Crystal	Case	Method	Remark	Result
amorphous zirconium-oxygen (33.3 at.% Zr and 66.7 at.% O)	C_Zr center	hybrid DFT (HSE06)	this method missed its lab check; a learned potential made the glass	site-to-site standard deviation of the vertical transition level (-2 → -1) relative to the valence band maximum 0.24 eV
Fe–Cr–B metallic glass (68 at.% Fe, 9 at.% Cr and 23 at.% B)	-	DFT (r2SCAN)	a learned potential made the glass	mass density 7.18 g/cm3
a-Al0.39Si0.31Hf0.21Zr0.09Ox	-	r2SCAN+rVV10	a learned potential made the glass	minimum thermal conductivity κ_min at 300 K from the Cahill model 1.1 W/m-K; high-T Cahill-Watson-Pohl minimum thermal conductivity 1.3 W/m-K; vL 5.74 km/s; shear wave velocity 3.20 km/s
amorphous silicon-nitrogen-oxygen (36.4 at.% Si, 18.2 at.% N and 45.5 at.% O)	F_i center, mean over sites	hybrid DFT (HSE06)	this method missed its lab check in oxides; a learned potential made the glass; HSE06 spreads holes too much in silica; only 3 of 6 sites gave a value	E_vert(0→-1) referenced to the valence band maximum 3.00 eV; vertical defect level below Ec, charge state 0 to -1 2.45 eV